First-principles data

Formula & Space group & System & Theory & Remark & Result \\
\hline
MgSnSi2Sb4 & I-4, #82 & - & PBEsol & - & density of states within about 0.2 eV of the Fermi energy 0.252 states/eV per atom \\
Ti2NiH2 & I4/mmm, #139 & - & r2SCAN & - & density of states within about 0.2 eV of the Fermi energy 0.882 states/eV per atom \\
PtAg3 & Pm-3m & at 8 GPa & SCAN & - & density of states within about 0.2 eV of the Fermi energy 0.267 states/eV per atom; average electron speed at the Fermi level 9.127 10⁵ m/s \\
TaNi4Ga & F-43m, #216 & - & HSE06 & - & density of states within about 0.2 eV of the Fermi energy 0.686 states/eV per atom \\
Mg4ZnCu3 & P4/mmm, #123 & - & HSE06 & - & density of states within about 0.2 eV of the Fermi energy 0.245 states/eV per atom \\
Nb3Pt4 & I4/mmm & - & PBEsol & - & density of states within about 0.2 eV of the Fermi energy 0.639 states/eV per atom; isotropic shear modulus μ (Hill approximation) 69.02 GPa; VRH-averaged elastic modulus E 189.3 GPa; single-crystal elastic constant C11 291.8 GPa; single-crystal elastic constant C12 268.7 GPa; single-crystal elastic constant C13 170.1 GPa \\
MnPd2Pb & Fm-3m, #225 & +2.4% biaxial strain in (001), no Poisson relaxation & HSE06 & - & density of states within about 0.2 eV of the Fermi energy 0.364 states/eV per atom; spin polarisation near the Fermi level 0.62 %; maximum atom-resolved spin moment 4.633 μ_B; energy relative to the unstrained structure 12.93 meV atom⁻¹; half-trace of the in-plane stress tensor (compression negative) 4.479 GPa \\
Hf2V3Co & R-3m, #166 & - & vdW-DF-C09 & - & density of states within about 0.2 eV of the Fermi energy 0.798 states/eV per atom \\
Hf2ZrAl3 & Cmmm & - & LDA & - & density of states within about 0.2 eV of the Fermi energy 0.762 states/eV per atom \\
Nb3Pd & Cmmm, #65 & - & PBEsol & doubtful & density of states within about 0.2 eV of the Fermi energy 0.845 states/eV per atom \\
Fe2CuAl3 & P4/mmm, #123 & - & PBEsol & - & density of states within about 0.2 eV of the Fermi energy 0.790 states/eV per atom; spin polarisation near the Fermi level -26.01 %; isotropic shear modulus μ (Hill approximation) 93.79 GPa; VRH-averaged elastic modulus E 237.7 GPa; single-crystal elastic constant C11 246.6 GPa; single-crystal elastic constant C12 145.5 GPa \\
TiCuAl4 & I4/mmm & - & r2SCAN & - & density of states within about 0.2 eV of the Fermi energy 0.843 states/eV per atom; directionally averaged bare plasma frequency 4.462 eV; in-plane Drude plasma frequency 3.998 eV; free-carrier plasma energy in the c direction 5.269 eV; orientation-averaged ρλ product 10.20 10⁻¹⁶ Ω m²; ρ0λ within the basal plane 13.23 10⁻¹⁶ Ω m² \\
TaWSe2Te2 & P3m1 & -0.5% biaxial strain in the (0001) plane & r2SCAN+rVV10 & - & density of states within about 0.2 eV of the Fermi energy 0.473 states/eV per atom; energy relative to the unstrained structure 0.707 meV atom⁻¹; half-trace of the in-plane stress tensor (compression negative) -0.928 GPa \\
Li3Ga & Fm-3m, #225 & - & WC & - & density of states within about 0.2 eV of the Fermi energy 0.400 states/eV per atom; average electron speed at the Fermi level 8.033 10⁵ m/s \\
VN2S6 & R3 & +2.25% biaxial strain in the (0001) plane & LDA & doubtful: the cells may differ in a second way, such as a distortion that only some of them made, so their differences needn't come from the stated change & density of states within about 0.2 eV of the Fermi energy 0.393 states/eV per atom; energy relative to the unstrained structure 5.432 meV atom⁻¹; half-trace of the in-plane stress tensor (compression negative) 2.053 GPa \\
RuB2 & Pmmn & +0.5% biaxial strain in the (100) plane & r2SCAN+SOC & - & density of states within about 0.2 eV of the Fermi energy 0.188 states/eV per atom; energy relative to the unstrained structure 0.905 meV atom⁻¹; half-trace of the in-plane stress tensor (compression negative) 3.346 GPa \\
ScZrSnN & P-6m2 & on the lattice of ScTiSnN & PBEsol & - & density of states within about 0.2 eV of the Fermi energy 0.307 states/eV per atom \\
ZrAlSe & P4/nmm, #129 & lattice fixed to that of ZrGaSe & PBEsol & - & density of states within about 0.2 eV of the Fermi energy 0.494 states/eV per atom; directionally averaged bare plasma frequency 4.195 eV; in-plane Drude plasma frequency 4.810 eV; free-carrier plasma energy in the c direction 2.557 eV; orientation-averaged ρλ product 17.44 10⁻¹⁶ Ω m²; ρ0λ within the basal plane 14.20 10⁻¹⁶ Ω m² \\
In3O4I & P4/mmm, #123 & lattice fixed to that of Bi3O4I & LAK & - & density of states within about 0.2 eV of the Fermi energy 0.103 states/eV per atom \\
LaMg6Al2 & P4/mmm, #123 & - & OFR2 & doubtful & density of states within about 0.2 eV of the Fermi energy 0.372 states/eV per atom \\
CaY3Pt4Cd2 & C2, #5 & - & LDA & - & density of states within about 0.2 eV of the Fermi energy 0.555 states/eV per atom \\
NbGeAs & P4/nmm & - & r2SCAN & - & density of states within about 0.2 eV of the Fermi energy 0.278 states/eV per atom; directionally averaged bare plasma frequency 2.597 eV; in-plane Drude plasma frequency 2.590 eV; free-carrier plasma energy in the c direction 2.612 eV; orientation-averaged ρλ product 29.38 10⁻¹⁶ Ω m²; ρ0λ within the basal plane 27.50 10⁻¹⁶ Ω m² \\
BaPdInGa & R3m, #160 & - & PBEsol & - & density of states within about 0.2 eV of the Fermi energy 0.728 states/eV per atom; average electron speed at the Fermi level 4.171 10⁵ m/s; isotropic shear modulus μ (Hill approximation) 21.32 GPa; VRH-averaged elastic modulus E 56.36 GPa; single-crystal elastic constant C11 94.67 GPa; single-crystal elastic constant C12 48.91 GPa \\
LaYCuGe & Amm2 & - & HSE06 & - & density of states within about 0.2 eV of the Fermi energy 0.769 states/eV per atom; average electron speed at the Fermi level 2.824 10⁵ m/s; isotropic shear modulus μ (Hill approximation) 32.54 GPa; VRH-averaged elastic modulus E 82.71 GPa; νH 0.271; polycrystalline longitudinal sound velocity 4.134 km s⁻¹ \\
NbPt2S2Se4 & P3m1, #156 & - & rVV10 & - & density of states within about 0.2 eV of the Fermi energy 0.351 states/eV per atom; isotropic shear modulus μ (Hill approximation) 25.49 GPa; VRH-averaged elastic modulus E 64.29 GPa; single-crystal elastic constant C11 137.3 GPa; single-crystal elastic constant C12 42.00 GPa; single-crystal elastic constant C13 26.07 GPa \\
YAu4In & Cmmm, #65 & - & HSE06 & - & density of states within about 0.2 eV of the Fermi energy 0.293 states/eV per atom \\
AlIn3S4 & Pm-3m, #221 & - & PBEsol & doubtful & density of states within about 0.2 eV of the Fermi energy 0.460 states/eV per atom \\
Ba2Al4Si3Ge & P-4m2, #115 & - & HISS+SOC & - & density of states within about 0.2 eV of the Fermi energy 0.281 states/eV per atom \\
TiMo3Ga2C2 & P3m1, #156 & - & WC & - & density of states within about 0.2 eV of the Fermi energy 0.466 states/eV per atom \\
YPt2Li & I4/mmm, #139 & lattice fixed to that of YPt2Cu & M06-SX & - & density of states within about 0.2 eV of the Fermi energy 0.314 states/eV per atom; average electron speed at the Fermi level 7.745 10⁵ m/s \\
BaLaAuO4 & I4mm & - & OFR2 & - & density of states within about 0.2 eV of the Fermi energy 0.396 states/eV per atom \\
ZrRhNiCu & Pmmm, #47 & uniaxial strain ε = +1.5% along [001] & HSE06 & - & density of states within about 0.2 eV of the Fermi energy 0.180 states/eV per atom; average electron speed at the Fermi level 4.412 10⁵ m/s; energy relative to the unstrained structure 1.841 meV atom⁻¹; uniaxial stress σ (positive in tension) 2.658 GPa \\